[DFT-r2SCAN] BaMg2In2 [P4/mmm]: resistivity times mean free path along worst axis = 17.9 ×10⁻¹⁶ Ω m²
[r2SCAN+rVV10] Tl5Te3 [I4/mcm]: resistivity times mean free path along worst axis = 58.7 ×10⁻¹⁶ Ω m²
[DFT-r2SCAN] tetragonal Mg2IrIn [P4/mmm]: resistivity times mean free path along worst axis = 14.3 ×10⁻¹⁶ Ω m²
[DFT-r2SCAN] tetragonal YNi2GaSi [P4/nmm]: resistivity times mean free path along worst axis = 19.5 ×10⁻¹⁶ Ω m²
[DFT-r2SCAN] Nb2Zn2Al [Cmmm]: resistivity times mean free path along worst axis = 16.9 ×10⁻¹⁶ Ω m²
[DFT-r2SCAN] orthorhombic BaNiGe [Pnma]: resistivity times mean free path along worst axis = 62.7 ×10⁻¹⁶ Ω m²
[r2SCAN+rVV10] monoclinic Y6Sb3As2Te [C2/m]: resistivity times mean free path along worst axis = 44.6 ×10⁻¹⁶ Ω m²
[DFT-r2SCAN] Ag5Sb4 [I4/mmm]: resistivity times mean free path along worst axis = 17.9 ×10⁻¹⁶ Ω m²
[DFT-r2SCAN] monoclinic WPt8Zn2 [C2/m]: resistivity times mean free path along worst axis = 26.0 ×10⁻¹⁶ Ω m²
[DFT-r2SCAN] Sc6BiAs3P2 [C2/m]: resistivity times mean free path along worst axis = 54.8 ×10⁻¹⁶ Ω m²
[DFT-r2SCAN] Mg8Rh2Ag [C2/m]: resistivity times mean free path along worst axis = 17.9 ×10⁻¹⁶ Ω m²
[DFT-r2SCAN] orthorhombic Sc3IrZn [Cmcm]: resistivity times mean free path along worst axis = 67.3 ×10⁻¹⁶ Ω m²
[DFT-r2SCAN] rhombohedral RhPt2Au [R-3m]: resistivity times mean free path along worst axis = 10.7 ×10⁻¹⁶ Ω m², spin polarisation of current = -8 %
[DFT-r2SCAN] trigonal Fe2Si3 [P-3m1]: resistivity times mean free path along worst axis = 11.2 ×10⁻¹⁶ Ω m²
[DFT-r2SCAN] tetragonal HfNiPdZn [I-4m2]: resistivity times mean free path along worst axis = 40.2 ×10⁻¹⁶ Ω m²
[DFT-r2SCAN] Ti2S3 [P-31c]: resistivity times mean free path along worst axis = 91.8 ×10⁻¹⁶ Ω m²
[DFT-r2SCAN] trigonal Sc2WRu3 [P-3m1]: resistivity times mean free path along worst axis = 21.7 ×10⁻¹⁶ Ω m²
[DFT-r2SCAN] rhombohedral Pd3Sn2Se2 [R-3m]: resistivity times mean free path along worst axis = 30.3 ×10⁻¹⁶ Ω m²
[DFT-r2SCAN] rhombohedral Ca2CdOsO6 [R3]: resistivity times mean free path along worst axis = 190 ×10⁻¹⁶ Ω m², spin polarisation of current = 100 %
[DFT-r2SCAN] Li2Ca3N6 [Pmma]: resistivity times mean free path along worst axis = 87.8 ×10⁻¹⁶ Ω m², spin polarisation of current = 6 %
[DFT-r2SCAN] orthorhombic YAlGe [Cmcm]: resistivity times mean free path along worst axis = 30.0 ×10⁻¹⁶ Ω m²
[DFT-r2SCAN] La5Zn2Ge [I4/mcm]: resistivity times mean free path along worst axis = 50.5 ×10⁻¹⁶ Ω m², spin polarisation of current = -8 %
[DFT-r2SCAN] tetragonal Sr2YPt4Ga3 [P-4m2]: resistivity times mean free path along worst axis = 37.8 ×10⁻¹⁶ Ω m²
[DFT-r2SCAN] orthorhombic ScAuZn3 [Imm2]: resistivity times mean free path along worst axis = 15.2 ×10⁻¹⁶ Ω m²
[r2SCAN+rVV10] BiMgAuTe3 [P21/m]: resistivity times mean free path along worst axis = 203 ×10⁻¹⁶ Ω m²
[DFT-r2SCAN] rhombohedral LaCo2Ga [R-3m]: resistivity times mean free path along worst axis = 27.0 ×10⁻¹⁶ Ω m²
[DFT-r2SCAN] tetragonal VFe2Rh [P4/mmm]: resistivity times mean free path along worst axis = 10.5 ×10⁻¹⁶ Ω m², spin polarisation of current = -53 %
[DFT-r2SCAN] tetragonal SrCaZn [P4/mmm]: resistivity times mean free path along worst axis = 20.1 ×10⁻¹⁶ Ω m²
[DFT-r2SCAN] orthorhombic Co5NiPt6 [Immm]: resistivity times mean free path along worst axis = 12.6 ×10⁻¹⁶ Ω m², spin polarisation of current = 65 %
[DFT-r2SCAN] Fe2Ni3Rh [Cmmm]: resistivity times mean free path along worst axis = 11.6 ×10⁻¹⁶ Ω m², spin polarisation of current = 58 %
[DFT-r2SCAN] orthorhombic Ba3In4Sn4 [Immm]: resistivity times mean free path along worst axis = 48.2 ×10⁻¹⁶ Ω m²
[DFT-r2SCAN] orthorhombic La2RhP [Amm2]: resistivity times mean free path along worst axis = 268 ×10⁻¹⁶ Ω m²